{"formula": "Mo2Ni21B7", "sg": "Fm-3m", "xc": "r2SCAN", "remark": "the magnetic order is undecided", "net spin moment [μB/atom]": 0.0}
{"formula": "InAuMn2Te2O12", "sg": "P-1", "xc": "r2SCAN+U", "B0 [GPa]": 76}
{"formula": "Mn6NdGe6", "sg": "P6/mmm", "xc": "r2SCAN", "formation energy per atom [eV/atom]": -0.2}
{"formula": "InCa4TlLi2O8", "sg": "Cmmm", "xc": "r2SCAN+rVV10", "formation energy per atom [eV/atom]": -2.4}
{"formula": "Sr4Ru4O11", "sg": "Pm", "case": "(010) surface", "xc": "r2SCAN", "remark": "on the SrO side of (010), next to O and Sr", "H2 dissociation barrier relative to the adsorbed molecule at the r2SCAN level [eV]": 0.17, "r²SCAN barrier height Eb for dissociative chemisorption of gaseous H2 [eV]": 0.07, "r2SCAN dissociative adsorption energy of H2 (adjacent fragments) [eV]": 0.02, "r2SCAN saddle-point energy for H2 dissociation [eV]": 0.07}
{"formula": "In15CmTe8Se16", "sg": "Cm", "xc": "HSE06", "calculated energy gap [eV]": 2.2}
{"formula": "HfB2O5", "sg": "P21/c", "xc": "HSE06", "calculated energy gap [eV]": 6.3}
{"formula": "IrCr3Cd2S8", "sg": "C2/m", "xc": "r2SCAN", "cell volume per atom [Å³ per atom]": 19}